Calculations on Na2HgMnCl6 (#146) with DFT-LDA yield a magnetization M of 0.50 μB/atom.
Calculations on PuCl3 (#176) with HSE06 hybrid DFT yield a magnetization M of 1.25 μB/atom.
With PBEsol+SOC, we obtain for UAg2Si2 (#139) a magnetization M of 0.44 μB/atom.
With r2SCAN meta-GGA, we obtain for Hf3Ru2Fe (#123) (under 12 GPa) a magnetization M of 0.04 μB/atom.
Calculations on MoAu3 (I4/mmm) with AM05 yield a magnetization M of 0.25 μB/atom.
Calculations on VGeO4 (#82) with DFT (PBEsol) yield a magnetization M of 0.17 μB/atom.
Calculations on C8H28F6N2O4V2 (#2) with rVV10 yield a magnetization M of 0.04 μB/atom.
With r2SCAN meta-GGA, we obtain for La2GdAg (#139) a magnetization M of 2.12 μB/atom.
Calculations on Pt4Ni5 (#139) ((001) in-plane biaxial strain of +0.8%) with DFT (PBEsol) yield a magnetization M of 0.49 μB/atom.
Calculations on Mn3NbHg8 (P3m1) (at 10 GPa) with SOGGA yield a magnetization M of 0.81 μB/atom.
Calculations on O (P42/mnm) (at 8 GPa) with r²SCAN+D4 yield a magnetization M of 1.00 μB/atom.
With DFT-LDA, we obtain for CuCr4AlSe8 (#216) ([110] axis strained uniaxially by +2%) a magnetization M of 0.85 μB/atom.